Relaxed structures from a DFT study of the etch step (*N)SiF3 + H2O(g) → *NH + SiF3(OH)(g) (H2O breaking the last Si-N back bond; once the site has reacted with 2 HF) on β-Si3N4(0001) with 6.0 F and 6.0 NH per nm²

They can include metastable forms, forms that only their symmetry keeps from distorting, and reference structures, such as a clean host or a free molecule. Many lattices were held, and may come from another functional. Learned potentials proposed many of the starting structures, and made any amorphous part.

A slab (11 F, 31 H, 60 N, 1 O and 45 Si atoms), relaxed in r2SCAN+rVV10 with the first 60 atoms held:
148
Lattice="13.1581 0 0 -6.5791 11.3953 0 0 0 25" pbc="T T F"
H 10.91 0.98 6
H 6.86 1.36 6
H 1.97 1.46 6
H 4.33 4.77 6
H 0.28 5.16 6
H 8.55 5.26 6
H -2.25 8.57 6
H 6.86 8.96 6
H 1.97 9.06 6
H 4.55 1.87 6.36
H -0.66 2.73 6.36
H 9.27 3 6.36
H -2.03 5.66 6.36
H 5.92 6.52 6.36
H 2.69 6.8 6.36
H 4.55 9.46 6.36
H -0.66 10.32 6.36
H -3.89 10.6 6.36
N 8.77 0 7.2
Si 10.49 0.21 7.2
Si 7.73 1.38 7.2
Si 1.52 2.21 7.2
N -0.2 2.39 7.2
N 4.61 2.43 7.2
N 8.75 2.78 7.2
N 2.19 3.8 7.2
Si 3.91 4.01 7.2
Si 1.15 5.18 7.2
Si 8.1 6.01 7.2
N -1.97 6.22 7.2
N 6.38 6.19 7.2
N 2.17 6.58 7.2
N 8.768 7.6 7.2
Si -2.67 7.81 7.2
Si 7.73 8.98 7.2
Si 1.52 9.8 7.2
N -0.2 9.99 7.2
N 4.61 10.02 7.2
N -4.41 10.38 7.2
N 4.39 0 8.65
N 10.98 1.02 8.65
N 1.97 1.37 8.65
N 6.78 1.41 8.65
Si 5.06 1.59 8.65
Si -1.15 2.42 8.65
Si 9.25 3.59 8.65
N -2.19 3.8 8.65
N 4.41 4.82 8.65
N 0.2 5.2 8.65
N 8.55 5.17 8.65
Si -1.52 5.39 8.65
Si 5.43 6.22 8.65
Si 2.67 7.38 8.65
N 4.39 7.6 8.65
N -2.17 8.62 8.65
N 1.97 8.97 8.65
N 6.78 9 8.65
Si 5.06 9.19 8.65
Si -1.15 10.02 8.65
Si -3.91 11.18 8.65
N 8.77 0.006 10.098
Si 10.485 0.203 10.091
Si 7.738 1.391 10.092
Si 1.501 2.208 10.096
N -0.224 2.395 10.103
N 4.633 2.421 10.106
N 8.757 2.799 10.107
N 2.198 3.795 10.15
Si 3.912 3.999 10.101
Si 1.161 5.179 10.104
Si 8.091 6.005 10.094
N -1.937 6.218 10.111
N 6.362 6.179 10.103
N 2.174 6.592 10.102
N -4.382 7.589 10.103
Si -2.664 7.798 10.094
Si 7.743 8.976 10.09
Si 1.512 9.814 10.089
N -0.215 9.982 10.104
N 4.624 10.018 10.102
N -4.388 10.37 10.098
N 10.949 1.026 11.534
N 2.016 1.338 11.454
N 6.792 1.376 11.537
N 8.576 5.196 11.538
N -2.205 8.626 11.536
N 2.005 9.007 11.528
N 6.8 8.978 11.536
Si 5.073 1.579 11.566
Si -1.166 2.412 11.569
Si 9.251 3.605 11.572
N 4.36 4.836 11.555
N 0.239 5.145 11.567
Si -1.484 5.387 11.579
Si 5.42 6.22 11.566
Si 2.668 7.413 11.56
Si 5.083 9.192 11.565
Si -1.149 9.995 11.573
Si -3.897 11.175 11.565
N -2.187 3.807 11.673
N 4.39 7.606 11.658
N -2.177 11.381 11.683
H 2.119 1.933 12.268
N 4.596 2.49 12.94
N 8.695 2.743 12.945
N 6.453 6.196 12.926
N -1.971 6.3 12.942
N 2.116 6.574 12.929
N -0.133 9.93 12.948
N 4.617 10.098 12.941
Si 10.457 0.225 12.977
Si 7.731 1.352 12.976
N -0.207 2.368 12.992
Si 3.963 4.056 13.026
Si 1.161 5.19 13.028
Si 8.135 6.028 12.975
Si -2.686 7.83 12.98
Si 7.734 8.953 12.982
Si 1.552 9.809 12.98
N -4.466 10.347 12.956
N -4.377 7.606 13.136
N 2.188 11.394 13.125
H 0.223 1.461 13.152
N 2.278 3.928 13.483
H 4.739 1.993 13.813
H -0.769 2.587 13.807
H 9.125 3.033 13.816
H -1.916 5.79 13.815
H 5.998 6.476 13.787
H 2.572 6.81 13.81
H 4.632 9.567 13.805
H -0.602 10.164 13.815
H -3.983 10.602 13.81
F 0.13 5.228 14.242
F 10.909 1.025 14.284
F 6.77 1.335 14.253
F 4.614 4.837 14.261
F 8.615 5.203 14.254
F -2.224 8.669 14.258
F 6.772 8.928 14.258
F 2.057 9.006 14.26
F 2.088 1.388 14.496
Si 2.013 2.939 14.831
F 0.698 3.139 15.661
O 2.738 6.178 15.779
F 3.21 3.114 15.857
H 3.459 5.589 16.03
H 2.341 6.487 16.598

A slab (11 F, 31 H, 60 N, 1 O and 45 Si atoms), relaxed in r2SCAN+rVV10 with the first 60 atoms held:
148
Lattice="13.1581 0 0 -6.5791 11.3953 0 0 0 25" pbc="T T F"
H 10.91 0.98 6
H 6.86 1.36 6
H 1.97 1.46 6
H 4.33 4.77 6
H 0.28 5.16 6
H 8.55 5.26 6
H -2.25 8.57 6
H 6.86 8.96 6
H 1.97 9.06 6
H 4.55 1.87 6.36
H -0.66 2.73 6.36
H 9.27 3 6.36
H -2.03 5.66 6.36
H 5.92 6.52 6.36
H 2.69 6.8 6.36
H 4.55 9.46 6.36
H -0.66 10.32 6.36
H -3.89 10.6 6.36
N 8.77 0 7.2
Si 10.49 0.21 7.2
Si 7.73 1.38 7.2
Si 1.52 2.21 7.2
N -0.2 2.39 7.2
N 4.61 2.43 7.2
N 8.75 2.78 7.2
N 2.19 3.8 7.2
Si 3.91 4.01 7.2
Si 1.15 5.18 7.2
Si 8.1 6.01 7.2
N -1.97 6.22 7.2
N 6.38 6.19 7.2
N 2.17 6.58 7.2
N 8.768 7.6 7.2
Si -2.67 7.81 7.2
Si 7.73 8.98 7.2
Si 1.52 9.8 7.2
N -0.2 9.99 7.2
N 4.61 10.02 7.2
N -4.41 10.38 7.2
N 4.39 0 8.65
N 10.98 1.02 8.65
N 1.97 1.37 8.65
N 6.78 1.41 8.65
Si 5.06 1.59 8.65
Si -1.15 2.42 8.65
Si 9.25 3.59 8.65
N -2.19 3.8 8.65
N 4.41 4.82 8.65
N 0.2 5.2 8.65
N 8.55 5.17 8.65
Si -1.52 5.39 8.65
Si 5.43 6.22 8.65
Si 2.67 7.38 8.65
N 4.39 7.6 8.65
N -2.17 8.62 8.65
N 1.97 8.97 8.65
N 6.78 9 8.65
Si 5.06 9.19 8.65
Si -1.15 10.02 8.65
Si -3.91 11.18 8.65
N 8.775 0.011 10.103
Si 10.492 0.207 10.095
Si 7.738 1.393 10.092
Si 1.502 2.206 10.1
N -0.222 2.405 10.099
N 4.637 2.421 10.1
N 8.753 2.801 10.105
Si 3.922 3.996 10.112
Si 1.162 5.176 10.101
Si 8.088 6.006 10.093
N -1.936 6.221 10.107
N 6.358 6.183 10.105
N 2.172 6.589 10.104
N 8.776 7.588 10.104
Si -2.666 7.801 10.094
Si 7.74 8.972 10.091
Si 1.515 9.82 10.086
N -0.211 9.982 10.101
N 4.622 10.015 10.104
N -4.385 10.359 10.093
N 2.204 3.797 10.175
N 2.015 1.328 11.443
N 10.966 1.033 11.536
N 6.79 1.379 11.535
N 8.569 5.2 11.537
N -2.199 8.623 11.536
N 2.006 9.015 11.527
N 6.794 8.967 11.536
Si 5.07 1.561 11.551
Si -1.163 2.429 11.568
Si 9.24 3.608 11.571
N 4.386 4.822 11.579
N 0.23 5.135 11.557
Si -1.502 5.387 11.573
Si 5.423 6.229 11.572
Si 2.649 7.417 11.559
Si 5.078 9.191 11.57
Si -1.144 9.991 11.571
Si -3.899 11.167 11.559
N -2.201 3.812 11.66
N 4.372 7.601 11.673
N -2.177 11.369 11.665
H 2.101 1.858 12.303
N 4.544 2.441 12.917
N 8.686 2.751 12.945
N 6.459 6.22 12.926
N -1.979 6.3 12.937
N 2.035 6.589 12.927
N -0.126 9.939 12.947
N 4.614 10.103 12.942
Si 10.469 0.239 12.981
Si 7.722 1.359 12.982
N -0.186 2.503 12.973
Si 1.1 5.174 13.032
Si 8.139 6.038 12.974
Si -2.684 7.838 12.985
Si 7.732 8.961 12.986
Si 1.559 9.827 12.977
N -4.473 10.355 12.953
N 8.775 0.013 13.127
Si 4.06 4.029 13.061
N -4.374 7.615 13.134
H 0.348 1.672 13.202
H 4.44 1.878 13.756
H -0.737 2.731 13.795
H 9.109 3.046 13.817
N 2.393 4.11 13.775
H -1.975 5.773 13.802
H 6.012 6.495 13.793
H 2.436 6.938 13.793
H 4.66 9.591 13.816
H -0.595 10.194 13.81
H -4.125 10.733 13.828
F 6.758 1.337 14.248
F 2.118 1.622 14.185
F 0.075 5.18 14.244
F 8.624 5.211 14.249
F 2.076 9.006 14.247
F 10.938 1.052 14.267
F 4.757 4.775 14.288
F -2.208 8.666 14.26
F 6.77 8.937 14.259
H 2.603 4.85 14.469
Si 2.107 2.863 15.298
F 3.582 2.472 15.805
F 0.874 2.144 16.055
O 1.929 4.31 16.136
H 1.49 4.227 16.985

A slab (11 F, 31 H, 60 N, 1 O and 45 Si atoms), relaxed in r2SCAN+rVV10 with the first 60 atoms held:
148
Lattice="13.1581 0 0 -6.5791 11.3953 0 0 0 25" pbc="T T F"
H 10.91 0.98 6
H 6.86 1.36 6
H 1.97 1.46 6
H 4.33 4.77 6
H 0.28 5.16 6
H 8.55 5.26 6
H -2.25 8.57 6
H 6.86 8.96 6
H 1.97 9.06 6
H 4.55 1.87 6.36
H -0.66 2.73 6.36
H 9.27 3 6.36
H -2.03 5.66 6.36
H 5.92 6.52 6.36
H 2.69 6.8 6.36
H 4.55 9.46 6.36
H -0.66 10.32 6.36
H -3.89 10.6 6.36
N 8.77 0 7.2
Si 10.49 0.21 7.2
Si 7.73 1.38 7.2
Si 1.52 2.21 7.2
N -0.2 2.39 7.2
N 4.61 2.43 7.2
N 8.75 2.78 7.2
N 2.19 3.8 7.2
Si 3.91 4.01 7.2
Si 1.15 5.18 7.2
Si 8.1 6.01 7.2
N -1.97 6.22 7.2
N 6.38 6.19 7.2
N 2.17 6.58 7.2
N 8.768 7.6 7.2
Si -2.67 7.81 7.2
Si 7.73 8.98 7.2
Si 1.52 9.8 7.2
N -0.2 9.99 7.2
N 4.61 10.02 7.2
N -4.41 10.38 7.2
N 4.39 0 8.65
N 10.98 1.02 8.65
N 1.97 1.37 8.65
N 6.78 1.41 8.65
Si 5.06 1.59 8.65
Si -1.15 2.42 8.65
Si 9.25 3.59 8.65
N -2.19 3.8 8.65
N 4.41 4.82 8.65
N 0.2 5.2 8.65
N 8.55 5.17 8.65
Si -1.52 5.39 8.65
Si 5.43 6.22 8.65
Si 2.67 7.38 8.65
N 4.39 7.6 8.65
N -2.17 8.62 8.65
N 1.97 8.97 8.65
N 6.78 9 8.65
Si 5.06 9.19 8.65
Si -1.15 10.02 8.65
Si -3.91 11.18 8.65
N 8.771 0.007 10.102
Si 10.488 0.204 10.092
Si 7.739 1.392 10.092
Si 1.504 2.211 10.094
N -0.222 2.391 10.104
N 4.632 2.419 10.107
N 8.758 2.799 10.108
N 2.197 3.796 10.134
Si 3.914 4.001 10.104
Si 1.16 5.179 10.104
Si 8.091 6.005 10.094
N -1.953 6.217 10.106
N 6.363 6.185 10.105
N 2.176 6.592 10.105
N 8.774 7.59 10.106
Si -2.668 7.799 10.092
Si 7.74 8.973 10.09
Si 1.515 9.815 10.089
N -0.212 9.98 10.103
N 4.623 10.016 10.104
N -4.389 10.365 10.096
N 2.031 1.332 11.445
N 10.953 1.027 11.535
N 6.793 1.378 11.539
N 8.581 5.199 11.539
N -2.204 8.625 11.536
N 2.011 9.009 11.528
N 6.799 8.982 11.54
Si 5.074 1.58 11.568
Si -1.158 2.412 11.574
Si 9.253 3.606 11.574
N 4.377 4.828 11.553
N 0.222 5.178 11.554
Si -1.494 5.393 11.573
Si 5.421 6.208 11.571
Si 2.668 7.411 11.563
Si 5.08 9.188 11.568
Si -1.144 9.991 11.573
Si -3.888 11.165 11.557
N -2.183 3.806 11.681
N 4.39 7.6 11.669
N -2.171 11.375 11.687
H 2.29 1.945 12.207
N 4.571 2.476 12.941
N 8.694 2.746 12.947
N 6.454 6.181 12.935
N -1.974 6.302 12.944
N 2.094 6.592 12.946
N -0.126 9.925 12.949
N 4.617 10.1 12.943
Si 10.461 0.229 12.977
Si 7.73 1.355 12.978
N -0.176 2.367 12.981
Si 3.925 4.041 13.021
Si 1.14 5.194 13.016
Si 8.135 6.028 12.977
Si -2.689 7.83 12.98
Si 7.732 8.957 12.985
Si 1.56 9.812 12.978
N -4.465 10.355 12.96
N 8.771 0.003 13.127
H 0.28 1.475 13.147
N -4.379 7.609 13.137
N 2.252 3.946 13.316
H 1.804 3.062 13.522
H 4.685 1.98 13.817
H -0.685 2.629 13.818
H 9.126 3.036 13.817
H -1.931 5.781 13.813
H 5.985 6.398 13.806
H 2.591 6.837 13.795
H 4.633 9.572 13.808
H -0.593 10.171 13.814
H -3.925 10.556 13.794
F 10.915 1.032 14.283
F 6.768 1.333 14.255
F 4.521 4.859 14.26
F 0.129 5.182 14.254
F 8.626 5.208 14.258
F -2.231 8.679 14.256
F 6.775 8.936 14.265
F 2.076 9.015 14.262
F 2.138 1.255 14.994
F 3.883 2.65 16.123
Si 2.437 2.075 16.311
O 1.358 3.233 16.507
H 0.781 3.254 17.272
F 2.454 1.058 17.506

A slab (11 F, 31 H, 60 N, 1 O and 45 Si atoms), relaxed in r2SCAN+rVV10 with the first 60 atoms held:
148
Lattice="13.1581 0 0 -6.5791 11.3953 0 0 0 25" pbc="T T F"
H 10.91 0.98 6
H 6.86 1.36 6
H 1.97 1.46 6
H 4.33 4.77 6
H 0.28 5.16 6
H 8.55 5.26 6
H -2.25 8.57 6
H 6.86 8.96 6
H 1.97 9.06 6
H 4.55 1.87 6.36
H -0.66 2.73 6.36
H 9.27 3 6.36
H -2.03 5.66 6.36
H 5.92 6.52 6.36
H 2.69 6.8 6.36
H 4.55 9.46 6.36
H -0.66 10.32 6.36
H -3.89 10.6 6.36
N 8.77 0 7.2
Si 10.49 0.21 7.2
Si 7.73 1.38 7.2
Si 1.52 2.21 7.2
N -0.2 2.39 7.2
N 4.61 2.43 7.2
N 8.75 2.78 7.2
N 2.19 3.8 7.2
Si 3.91 4.01 7.2
Si 1.15 5.18 7.2
Si 8.1 6.01 7.2
N -1.97 6.22 7.2
N 6.38 6.19 7.2
N 2.17 6.58 7.2
N 8.768 7.6 7.2
Si -2.67 7.81 7.2
Si 7.73 8.98 7.2
Si 1.52 9.8 7.2
N -0.2 9.99 7.2
N 4.61 10.02 7.2
N -4.41 10.38 7.2
N 4.39 0 8.65
N 10.98 1.02 8.65
N 1.97 1.37 8.65
N 6.78 1.41 8.65
Si 5.06 1.59 8.65
Si -1.15 2.42 8.65
Si 9.25 3.59 8.65
N -2.19 3.8 8.65
N 4.41 4.82 8.65
N 0.2 5.2 8.65
N 8.55 5.17 8.65
Si -1.52 5.39 8.65
Si 5.43 6.22 8.65
Si 2.67 7.38 8.65
N 4.39 7.6 8.65
N -2.17 8.62 8.65
N 1.97 8.97 8.65
N 6.78 9 8.65
Si 5.06 9.19 8.65
Si -1.15 10.02 8.65
Si -3.91 11.18 8.65
N 8.77 0.006 10.101
Si 10.486 0.203 10.091
Si 7.739 1.392 10.092
Si 1.501 2.208 10.096
N -0.224 2.396 10.103
N 4.633 2.421 10.105
N 8.758 2.799 10.108
Si 3.914 3.999 10.104
Si 1.161 5.18 10.106
Si 8.089 6.004 10.095
N -1.936 6.216 10.113
N 6.361 6.176 10.102
N 2.172 6.592 10.099
N 8.776 7.587 10.106
Si -2.664 7.796 10.094
Si 7.744 8.975 10.09
Si 1.512 9.814 10.089
N -0.214 9.981 10.103
N 4.624 10.019 10.1
N -4.387 10.368 10.096
N 2.198 3.796 10.155
N 10.951 1.022 11.537
N 2.017 1.337 11.452
N 6.793 1.375 11.537
N 8.564 5.195 11.545
N -2.204 8.621 11.538
N 1.999 9.005 11.531
N 6.802 8.983 11.537
Si 5.073 1.574 11.561
Si -1.167 2.411 11.569
Si 9.249 3.608 11.575
N 4.367 4.83 11.562
N 0.245 5.157 11.576
Si -1.482 5.388 11.583
Si 5.418 6.222 11.565
Si 2.672 7.415 11.552
N 4.39 7.607 11.636
Si 5.084 9.191 11.561
Si -1.151 9.991 11.57
Si -3.895 11.174 11.561
N -2.187 3.807 11.674
N -2.176 11.377 11.674
H 2.137 1.933 12.263
N 4.586 2.474 12.935
N 8.696 2.743 12.947
N 6.441 6.219 12.931
N -1.972 6.297 12.947
N 2.147 6.574 12.931
N -0.138 9.934 12.947
N 4.61 10.086 12.942
Si 10.46 0.217 12.979
Si 7.731 1.352 12.976
N -0.201 2.369 12.987
Si 3.976 4.046 13.035
Si 1.176 5.204 13.031
Si 8.121 6.033 12.981
Si -2.689 7.827 12.983
Si 7.736 8.959 12.984
Si 1.545 9.812 12.979
N -4.458 10.348 12.954
H 0.24 1.465 13.134
N -4.379 7.606 13.14
N 2.189 11.394 13.127
N 2.289 3.946 13.512
H 2.733 6.779 13.747
H 4.735 1.978 13.808
H -0.764 2.569 13.808
H 9.12 3.039 13.819
H -1.928 5.783 13.819
H 5.987 6.589 13.761
H 4.627 9.536 13.795
H -0.61 10.164 13.814
H -3.974 10.603 13.807
F 10.915 1.015 14.286
F 6.768 1.335 14.253
F 4.65 4.783 14.282
F 8.6 5.205 14.259
F 0.163 5.266 14.262
F -2.223 8.667 14.259
F 6.781 8.944 14.263
F 2.028 9.022 14.28
F 2.113 1.389 14.491
Si 2.006 2.933 14.842
O 4.048 7.292 15.114
F 0.665 3.114 15.635
H 4.263 6.512 15.637
H 3.569 7.887 15.701
F 3.162 3.127 15.905

A slab (8 F, 30 H, 60 N and 44 Si atoms), relaxed in r2SCAN+rVV10 with the first 60 atoms held:
142
Lattice="13.1581 0 0 -6.5791 11.3953 0 0 0 25" pbc="T T F"
H 10.91 0.98 6
H 6.86 1.36 6
H 1.97 1.46 6
H 4.33 4.77 6
H 0.28 5.16 6
H 8.55 5.26 6
H -2.25 8.57 6
H 6.86 8.96 6
H 1.97 9.06 6
H 4.55 1.87 6.36
H -0.66 2.73 6.36
H 9.27 3 6.36
H -2.03 5.66 6.36
H 5.92 6.52 6.36
H 2.69 6.8 6.36
H 4.55 9.46 6.36
H -0.66 10.32 6.36
H -3.89 10.6 6.36
N 8.77 0 7.2
Si 10.49 0.21 7.2
Si 7.73 1.38 7.2
Si 1.52 2.21 7.2
N -0.2 2.39 7.2
N 4.61 2.43 7.2
N 8.75 2.78 7.2
N 2.19 3.8 7.2
Si 3.91 4.01 7.2
Si 1.15 5.18 7.2
Si 8.1 6.01 7.2
N -1.97 6.22 7.2
N 6.38 6.19 7.2
N 2.17 6.58 7.2
N 8.768 7.6 7.2
Si -2.67 7.81 7.2
Si 7.73 8.98 7.2
Si 1.52 9.8 7.2
N -0.2 9.99 7.2
N 4.61 10.02 7.2
N -4.41 10.38 7.2
N 4.39 0 8.65
N 10.98 1.02 8.65
N 1.97 1.37 8.65
N 6.78 1.41 8.65
Si 5.06 1.59 8.65
Si -1.15 2.42 8.65
Si 9.25 3.59 8.65
N -2.19 3.8 8.65
N 4.41 4.82 8.65
N 0.2 5.2 8.65
N 8.55 5.17 8.65
Si -1.52 5.39 8.65
Si 5.43 6.22 8.65
Si 2.67 7.38 8.65
N 4.39 7.6 8.65
N -2.17 8.62 8.65
N 1.97 8.97 8.65
N 6.78 9 8.65
Si 5.06 9.19 8.65
Si -1.15 10.02 8.65
Si -3.91 11.18 8.65
N 8.772 0.007 10.101
Si 10.488 0.203 10.091
Si 7.739 1.392 10.092
Si 1.502 2.211 10.093
N -0.224 2.392 10.104
N 4.632 2.417 10.108
N 8.757 2.799 10.108
N 2.198 3.795 10.132
Si 3.914 4 10.105
Si 1.16 5.178 10.102
Si 8.091 6.006 10.093
N -1.951 6.217 10.106
N 6.363 6.186 10.105
N 2.176 6.59 10.103
N -4.384 7.592 10.107
Si -2.668 7.799 10.092
Si 7.741 8.976 10.091
Si 1.516 9.814 10.088
N -0.211 9.979 10.103
N 4.624 10.015 10.104
N -4.388 10.368 10.097
N 2.024 1.333 11.448
N 10.952 1.027 11.535
N 6.795 1.374 11.539
N 8.58 5.201 11.539
N -2.203 8.622 11.536
N 2.01 9.007 11.527
N 6.802 8.991 11.543
Si 5.076 1.575 11.567
Si -1.161 2.412 11.573
Si 9.251 3.607 11.573
N 4.38 4.824 11.558
N 0.222 5.17 11.551
Si -1.492 5.391 11.573
Si 5.421 6.209 11.572
Si 2.666 7.409 11.562
Si 5.081 9.189 11.569
Si -1.142 9.988 11.572
Si -3.889 11.17 11.559
N -2.186 3.806 11.679
N 4.39 7.6 11.669
N -2.171 11.372 11.685
H 2.233 1.959 12.217
N 4.58 2.465 12.945
N 8.693 2.746 12.947
N 6.454 6.186 12.935
N -1.967 6.299 12.947
N 2.09 6.582 12.939
N -0.125 9.924 12.948
N 4.617 10.1 12.943
Si 10.461 0.229 12.977
Si 7.733 1.353 12.977
N -0.184 2.371 12.983
Si 3.941 4.032 13.026
Si 1.145 5.176 13.009
Si 8.136 6.031 12.977
Si -2.684 7.826 12.979
Si 7.735 8.962 12.987
Si 1.561 9.811 12.977
N -4.457 10.363 12.973
N 8.771 0.002 13.127
H 0.274 1.478 13.138
N -4.376 7.612 13.138
N 2.267 3.938 13.312
H 1.869 3.089 13.688
H 4.727 1.974 13.82
H -0.705 2.614 13.817
H 9.126 3.036 13.816
H -1.927 5.778 13.815
H 5.988 6.41 13.807
H 2.575 6.833 13.794
H 4.631 9.572 13.809
H -0.592 10.164 13.815
H -3.839 10.477 13.771
F 10.916 1.031 14.282
F 6.773 1.333 14.256
F 4.555 4.817 14.279
F 0.141 5.15 14.253
F 8.626 5.21 14.256
F -2.231 8.684 14.251
F 6.773 8.933 14.262
F 2.076 9.009 14.258
